Calculated properties

At the PET-MAD-S 1.6 (machine-learned potential) level, ZrNbAl in P4/nmm shows a heat of formation of -0.32 eV per atom.